At the HSE06 level, the Pb3S2Se (11-20) surface in P-3m1 (8.6 Å thick film) shows an EA of 3.1 eV.

According to PBE+D3(BJ), a sheet of BrMoP in P6_3mc (1 ML) has a cleaving energy of 1.0 J/m2.

At the optB88-vdW level, a sheet of PTe2TiZr in C2/m (2-layer) shows a workfunction of 5.1 eV.

According to r2SCAN, the α-cristobalite silica (001) surface (5.2 Å thick film) (remark: doubtful: it includes the strain energy of another functional's geometry) has a surface energy per unit area of 2.3 J/m2. As measured, SiO2 (amorphous) has a mean surface energy of 0.259 J/m² (296 K, heat of solution).

At the PET-OMat-S (machine-learned potential) level, neutral V_Si (site 4 of 8) in C3GeSi8 in Cm (36-atom supercell, referenced to the pure elements) shows an E_form of 0.1 eV.

According to PBE, Ir2Pd2GeSi in P3m1 has an enthalpy of formation of -0.3 eV atom⁻¹.

According to revTPSS, Ge2S5SbSc in P3m1 (remark: doubtful: it includes the strain energy of another functional's geometry) has an enthalpy of formation of -0.7 eV atom⁻¹.

At the PBE level, BST50 in Fm-3m shows a mean atomic volume of 13 Å3/atom.

At the PBEsol level, the PtSi2Ti (100) surface in Pmn2_1 (5.3 Å thick film) shows a workfunction of 4.5 eV.

According to PBEsol, Pb substituting for Cd in TiCd in P4/nmm (12.5% Pb) has a lattice parameter a of 2.903 Å, a lattice parameter c of 8.849 Å, a mean distance between the dopant and its 12 nearest neighbours of 3.054 Å and a ΔV/V (per-atom volumes) of 2.585 %.

According to PBE, a (110) film of gallium antimonide (ca. 11 Å thick, outermost antimony exchanged for bismuth) has an EA of 3.8 eV.

At the PBE+D4 level, 4H-Ag in P63/mmc shows a D(E) averaged from about 0.2 eV below to about 0.2 eV above EF of 0.269 states/eV per atom and a mean carrier speed at the Fermi energy of 13.78 10⁵ m/s.

At the PBEsol level, a (111) film of magnesium silicide (~15 Å thick) shows an E_vac − E_VBM of 3.3 eV.

According to PET-OMAD-S (machine-learned potential), the (110) surface of MoCu2Al in P4/mmm (7.9 Å film) has a surface energy per unit area of 1.7 J/m2.

At the PBE level, the alpha-germanium telluride (11-20) surface in R3m (6.3 Å thick film) shows a surface energy per unit area of 0.3 J/m2.

According to rev-vdW-DF2, the ordered Cd0.4Zn0.6S (11-20) surface in R3m (7.9 Å thick film) has an EA of 4.3 eV.

According to LAK, Ge substituting for As (site 2 of 5) in In7P2As5 in R3m (20% Ge) (remark: doubtful) has a total spin magnetic moment of the cell of 0.313 Bohr magnetons and a maximum spin magnetic moment on a single atom of 0.117 Bohr magnetons.

At the PBE level, Se_I in AlAsINa in Fmmm (12.5% Se-doped, at a (010) biaxial strain of +1% (ordered structure's axes)) shows a lattice parameter a of 6.981 Å, a lattice parameter b of 11.00 Å, a lattice parameter c of 11.83 Å, a mean distance between the dopant and its 2 nearest neighbours of 2.491 Å and a ΔV/V (per-atom volumes) of -0.686 %.

According to PBEsol, a (001) film of MoCo2B4 (about 12 Å thick, with Mn for the outermost Co) has a D(E) averaged from about 0.2 eV below to about 0.2 eV above EF of 0.426 states/eV per atom, an electron spin polarization in an energy window around EF of 5.39 % and a maximum spin magnetic moment on a single atom of 0.957 Bohr magnetons.

According to r2SCAN, In3O6Sc in Pc has a conduction-band effective mass of 0.28 m_e.

At the PBE+D3(BJ) level, the (11-20) surface of InGaNAs in P3m1 (3.8 Å film) shows a theoretical min. direct gap of 1.753 eV.

According to SevenNet-l3i5 (machine-learned potential), B4Fe5Ni3 in Pm has a bulk elastic modulus of 202 GPa.

At the r2SCAN level, Br_S (site 3 of 4) in CuS4Ta2 in P3m1 (1 out of 16) (remark: doubtful) shows a D(E) averaged from about 0.4 eV below to about 0.4 eV above EF of 0.270 states/eV per atom.

According to r2SCAN+rVV10, BiSbSeTe2 in C2/m (remark: doubtful: the gap is so narrow that the bands may be crossed or inverted) has a theoretical Eg of 0.1 eV.